Simulation summary

partially F-terminated AlN(0001) (three F to every four top Al atoms), surface Al atom (bonded to F and 3 N; 1.7 Å below the adsorbate-free surface's top heavy atom; one of 3 alike) beside intact adsorbed pyridine, coverage 1.00 per nm² by HSE06 ΔSCF on r2SCAN+rVV10 geometries (remark: its lab check passed, but had no case like this; the slab has an unscreened polarization field; the slab's own field lowers the top's lines by roughly 0.55 eV against the substrate's; its calibration, in a metal, may not carry over; a bond of the surface opens) -> core-level Al 2p3/2 binding energy (from the vacuum level of the adsorbate-free surface, calibrated to one measured line) 79.77 eV
CF2 adsorbed on low-quartz SiO2(10-10) with 7.6 vicinal silanols per nm², coverage 0.76 per nm², intact by r2SCAN+rVV10 (remark: at best metastable, as a reacted form is lower in r2SCAN+rVV10) -> net Bader charge on the adsorbate 0.03 e, vacuum level shift on adsorption -0.26 eV
a free-standing (101) film of 5 cation layers cut from tetragonal (P42/nmc) HfO2, indexed on a 3.6 × 3.6 × 5.2 Å cell, with 5 H2O taken up on each face per 45 Å² cell by r2SCAN on r2SCAN+rVV10 geometries (remark: not checked against measurements; it may have no barrier to the lower form; only metastable) -> energy relative to the bulk monoclinic (P21/c) phase and free H2O at 0 K -11.2 meV per cation
hexagonal GaN, Li(Ga)–Li(i) complex, charge +1, spin 1, about Cs symmetry, nucleus: Li with 3 N at 1.96 to 2.04 Å, 1 Li at 2.09 Å and 4 Ga at 2.43 to 2.63 Å, part of the defect, 1.96 Å from the atom with the most spin by HSE06 -> net p spin on the atom (in its PAW sphere) 0.004 electrons
monolayer MoS2 with a top-layer S vacancy fraction of 1/16, etch step O2(g) → O (on 1 Mo and 1 S) + O (on 3 Mo) (O2 breaking its O-O bond), 1.40 nm² cell by transition-state theory on rev-vdW-DF2//r2SCAN+rVV10 (remark: not checked against measurements; a lower path may exist; a spin crossing wasn't calculated) -> log10 of the rate constant of crossing the barrier in s⁻¹ (from the adsorbed state, 25 °C) -1.0, log10 of the rate constant of crossing the barrier in s⁻¹ (from the adsorbed state, 250 °C) 5.2, log10 of the rate constant of crossing the barrier in s⁻¹ (from the adsorbed state, 600 °C) 8.5
cubic RuSi in Pm-3m, dissolved Rh, rich limits set by the pure elements or spontaneous vacancies, ignoring other compounds by r²SCAN (remark: this method missed its lab check; this route is in doubt) -> equilibrium activation energy of diffusion by Ru vacancies, from its most stable site (Ru-rich) 4.99 eV, equilibrium activation energy of diffusion by Si vacancies, from its most stable site (Ru-rich) 4.72 eV, equilibrium activation energy of diffusion by Ru vacancies, from its most stable site (Si-rich) 4.72 eV, equilibrium activation energy of diffusion by Si vacancies, from its most stable site (Si-rich) 5.53 eV
dissociation of adsorbed N2H4 into adsorbed NH2NH and H on N(CH3)2-precovered Mo(321) (3.6 N(CH3)2 per nm²), 1.11 nm² cell by harmonic transition-state theory on rev-vdW-DF2 (remark: this method missed its lab check on clean surfaces' barriers) -> log10 of the forward rate constant in s⁻¹ (200 °C) 9.5, log10 of the forward rate constant in s⁻¹ (300 °C) 10.1, log10 of the forward rate constant in s⁻¹ (400 °C) 10.6, log10 of the backward rate constant in s⁻¹ (300 °C, per site at unit coverages) -3.2
HfZrO4 in Pc, C on O's site next to Mg on Hf's site, an ordered alloy, in its lowest form at each charge by DD-r2SCAN (remark: not checked against measurements) -> lowest principal value of the elastic dipole (positive if it expands the crystal) (charge -2, Fermi level at the valence band top) -4.4 eV, middle principal value of the elastic dipole (positive if it expands the crystal) (charge -2, Fermi level at the valence band top) 15.7 eV, highest principal value of the elastic dipole (positive if it expands the crystal) (charge -2, Fermi level at the valence band top) 20.5 eV
amorphous Si3N4 slab bearing 4.3 NH2 and 4.3 NH per square nanometer of surface, band of the symmetric N-H stretch of NH2 bonded to Si (the higher in wavenumber of 2 such; one mode per cell) at the reacting site after the step N-H* + SiMe3(NMe2) → N-SiMe3* + HNMe2, 1.2 nm² cell by r2SCAN+rVV10 (remark: not checked against measurements; one small patch, and a learned potential made the glass; the product may have lower forms) -> infrared intensity (per cell, field normal to the surface) 1.8 km/mol
tetragonal SrTiO3, Al(Ti)–Nb(Ti) complex, charge 0, atom: Al with 6 O at 1.92 to 1.93 Å, part of the defect by HSE06 ΔSCF on r2SCAN geometries (remark: such values missed their lab check, which had only other elements) -> core-level Al 2p binding-energy shift (relative to Al on Ti's site at charge -1) 0.01 eV
cubic GaAs in F-43m, Fe on Ga's site at the As core of the Frank partial of vacancy type, Burgers vector 1/3⟨111⟩, line along ⟨110⟩, fault plane (111), lowest core structure found, one defect per 16.0 Å of line by HSE06 on r2SCAN geometries (remark: not checked against measurements) -> most stable charge state (at the core, Fermi level at mid-gap) -1 e, most stable charge state (in the bulk, Fermi level at mid-gap) -1 e, transition level above the bulk valence band (0/-1, in the bulk) 0.36 eV
diffusion of the pair of substitutional Ru and a vacancy on Al sites along the Σ3 (112)[1-10] symmetric tilt grain boundary in L12 Al3Sc by GGA-PBEsol (remark: not checked against measurements) -> segregation energy from the same defect in bulk Al3Sc (negative if bound) -0.28 eV
O interstitial in amorphous In-Ga-Zn-O (In:Ga:Zn = 3:1:2), mean over sites by HSE06 + transition-state theory with r2SCAN prefactors (remark: a learned potential made the glass; not checked against measurements; it may sooner change its charge at some sites; a lower hop is often missed; leaves out hops that are too fast for the theory, which lowers the mean) -> log10 of the lowest-barrier hop's rate per second (charge -2, the spare oxide ion moves on, at 100 °C) 3.4, log10 of the lowest-barrier hop's rate per second (charge -2, the spare oxide ion moves on, at 250 °C) 6.1, log10 of the lowest-barrier hop's rate per second (charge -2, the spare oxide ion moves on, at 400 °C) 7.6
gas-phase dissociative electron attachment e⁻ + PdCpF → PdCp + F⁻ by CCSD(T)//ωB97X-D3(BJ) (remark: not checked against measurements; a ground state's spin is unsure; a structure keeps a stray imaginary mode) -> thermochemical threshold energy at 0 K 0.45 eV
(32-52) twin boundary of TaN with the WC structure by r2SCAN + Landauer transport (remark: this method missed its lab check on pure metals' clean boundaries; sensitive to the cell, as the crystal has few channels) -> specific resistance 30.4 fΩ m², mean electron reflection probability 50.5 %, Landauer conductance per area 0.01660 ×10¹⁵ S/m²
H/Si(110) at a coverage of one H on every top-layer Si atom, etch step (*Si)SiF3 → *SiF + SiF2(g) (SiF2 leaving; once the site has reacted with 2 HF), 1.25 nm² cell by r2SCAN+rVV10 (remark: its k-points omit Γ, so the gap may be too wide; may include the relief of strain in an etched pit) -> calculated gap of the thin slab with its surface states (after the step, with any gaseous product gone) 2.09 eV